Within r2SCAN+SOC, a neutral V vacancy in VMo2 (Cmcm) (36-atom cell, Mo-rich) (remark: doubtful: it includes the strain energy of another functional's geometry) is found to have a ΔE_f of 3.6 eV.